Compound & Case & Theory & Result \\
\hline
the transition state of the gas-phase oxidative addition CuI + CH4 → CuH(CH3)I & triplet path & ωB97X-D3(BJ) & C-H distance (breaking bond) 1.73 Å; C-H Mayer bond order (breaking bond) 0.19; Cu-C distance (forming bond) 2.80 Å; Cu-C Mayer bond order (forming bond) 0.21; Cu-H distance (forming bond) 1.52 Å; Cu-H Mayer bond order (forming bond) 0.80 \\
the gas-phase abstraction Ru(cod)(CO)3 + H → Ru(cyclo[CH2CH2CHCHCH2CHCHCH])(CO)3 + H2 & cod: 1,5-cyclooctadiene & ωB97X-D3(BJ) & C-H distance (reacting bond in the first reactant) 1.10 Å; C-H Mayer bond order (reacting bond in the first reactant) 0.94; Hirshfeld charge on the Ru in the first reactant 0.27 e; Hirshfeld charge on the C at the reaction site in the first reactant -0.07 e \\
bimolecular gas-phase abstraction step CH$_3$ + Si(CH$_3$)$_4$ → CH$_4$ + Si(CH$_2$)(CH$_3$)$_3$ & - & ωB97X-D3(BJ) & C-H distance (new bond in the second product) 1.10 Å; C-H Mayer bond order (new bond in the second product) 1.00; Hirshfeld charge on the C in the second product -0.17 e \\
the product complex of the gas-phase abstraction Nb(CH3O)5 + OH → Nb(CH3O)4(HCHO) + H2O & doublet & ωB97X-D3(BJ) & C-H distance (bond that the reaction breaks) 2.09 Å; C-H Mayer bond order (bond that the reaction breaks) 0.14; O-H distance (bond that the reaction forms) 0.98 Å; O-H Mayer bond order (bond that the reaction forms) 0.90 \\
homogeneous gas reaction Al(C$_2$H$_5$)$_3$ + Cl → Al(C$_2$H$_4$)(C$_2$H$_5$)$_2$ + HCl (abstraction by Cl) & - & ωB97X-D3(BJ) & C-H distance (reacting bond in the first reactant) 1.10 Å; C-H Mayer bond order (reacting bond in the first reactant) 0.96; Hirshfeld charge on the Al in the first reactant 0.57 e; Hirshfeld charge on the C at the reaction site in the first reactant -0.12 e \\
transition state of the gas-phase reaction MoH2Cp2 + Si(OCH3)(OSiH3)3 → MoH(OSi(OSiH3)3)Cp2 + CH4 & singlet path, step 2 of 2; second reactant: a molecular model of a methoxy group; surface modeled: silica & ωB97X-D3(BJ) & C-H distance (bond that the reaction forms) 1.12 Å; C-H Mayer bond order (bond that the reaction forms) 0.85 \\